potassium magnesium hydride K₂MgH₄ (space group I4/mmm) by HSE06 → calculated smallest direct gap 4.932 eV
stannite Cu₂CdSiTe₄ (space group I4̄2m), +1.5% biaxial strain parallel to (001) by B3LYP+SOC → calculated smallest direct gap 1.051 eV, energy relative to the unstrained cell 2.422 meV/atom, mean in-plane stress, positive in tension 0.859 GPa
MgSeO₄ (space group I4̄), -0.75% biaxial strain parallel to (001) by MS0 → calculated smallest direct gap 4.753 eV
BaSrMgB2S6 (space group Cm), +2% biaxial strain in the (100) plane by r2SCANh → calculated smallest direct gap 2.765 eV
lithium hafnium rhodium silicide LiHfRhSi (space group F4̄3m) by HSE06 → calculated smallest direct gap 2.605 eV
La₂O₂Te (space group I4/mmm) by M06-HF → calculated smallest direct gap 8.026 eV
MgTl2SiSe4 (space group I-42m), +2% biaxial strain in the (001) plane by LDA → calculated smallest direct gap 0.362 eV
BaSeBr (space group Immm), -1.5% uniaxial strain parallel to [010] by B3PW91 → calculated smallest direct gap 3.197 eV
MgY2Te4 (space group R-3m), on the lattice of MgBi2Te4 by LDA → calculated smallest direct gap 1.801 eV
cadmium mercury zinc telluride CdHgZn₂Te₄ (space group R3m) by HSE06 → calculated smallest direct gap 1.068 eV
Ba3Hf2O7 (space group I4/mmm), -0.75% biaxial strain in the (100) plane by HSE06 → calculated smallest direct gap 5.260 eV
cubic perovskite SrSiO₃, -1.6% uniaxial strain parallel to [110] by HSE06 → calculated smallest direct gap 5.424 eV
AgBC₄N₄ (space group P4̄3m) by HSE06 → calculated smallest direct gap 6.087 eV
hafnium lead oxide HfPbO₄ (space group Pmmm), keeping the HfSnO₄ lattice by r²SCAN → calculated smallest direct gap 1.527 eV
magnesium mercury oxide Mg₇HgO₈ (space group Cmmm) by HSE06 → calculated smallest direct gap 3.586 eV
scandium gallium aluminum nitride ScGaAl₂N₄ (space group Cmmm), uniaxial [100] strain of +1.5%, laterally clamped by GLLB-SC → calculated smallest direct gap 4.161 eV